Calculated properties

According to HSE06-D3(BJ)//r2SCAN+rVV10, the reaction SiH2Cl2(g) → SiH2Cl* + Cl* (dissociative adsorption; the two halves go to the two atoms of one dimer) at whichever two nearby dimer atoms give the lowest path (bare Si and bare Si) on clean strained Si(001)-(2×1), ε$_∥$ = −3.0% (surface supercell of 2.22 nm²) (remark: r2SCAN+rVV10 missed its lab check on barriers) has a forward reaction barrier from the adsorbed state of 0.12 eV, a transition state energy with respect to the isolated reactants of -0.49 eV, a reverse barrier of 1.99 eV and an overall kinetic barrier (largest cumulative energy climb between any state and a later one) of 0.12 eV.
According to HSE06-D3(BJ)//r2SCAN+rVV10, the etch step (*O)3SiBr + HF(g) → (*O)2SiBrF + *OH (HF breaking the Si-O back bond) on α-cristobalite SiO$_2$(101) slab terminated by 4.9 single Si–OH groups per nm² of surface (in-plane cell area of 1.63 nm²) (remark: r2SCAN+rVV10 missed its lab check on barriers) has a ΔE‡ relative to the adsorbed reactants of 1.64 eV, a barrier height relative to the separated reactants of 1.06 eV, a reverse barrier of 0.30 eV and an E$_a$,overall (largest value of later-state energy minus earlier-state energy) of 1.64 eV.